Calculated properties

Compound & Space group & experimental value & Functional & Incompressibility [GPa] \\
\hline
KBr & Pm-3m & bulk modulus 17 GPa (CsCl structure, high-pressure phase, equation-of-state fit extrapolated to zero pressure, high-pressure X-ray diffraction) & PET-MAD-S 1.6 (machine-learned potential) & 16 \\